Computed values

Within r2SCAN+D3(BJ)-ATM, a neutral titanium-on-tin antisite defect (next to 6 S) in SnTiS<sub>3</sub>Se (space group P3m1) (36-atom supercell) is found to have a net spin moment of the cell of 0.087 μB and a largest spin moment on one atom of 0.051 μB.
Within optB88-vdW, a neutral zirconium-site vacancy in ZrBaO<sub>3</sub> (space group I4/mcm) (30-atom supercell) is found to have a net spin moment of the cell of 3.993 μB and a largest spin moment on one atom of 0.423 μB.
A cadmium-for-lithium substitution in IrCaLiH<sub>6</sub> (space group F-43m) (1 of 4 replaced) was studied in r²SCAN (remark: doubtful: the moment doesn't fit the electron count, so bands are partly filled on this k-mesh), where its net spin moment of the cell equals 0.756 μB and its largest spin moment on one atom equals 0.141 μB.
Si substituting for P (site 1 of 2) in Al5P2As2Sb (space group Imm2) (1 in 6) was studied in r²SCAN (remark: doubtful: the moment doesn't fit the electron count, so bands are partly filled on this k-mesh), where its net spin moment of the cell equals 0.500 μB and its largest spin moment on one atom equals 0.065 μB.